Within r2SCAN+U, RbLiNpBr<sub>6</sub> (P-31c) is found to have a volume per atom of 37.7 Å^3/atom.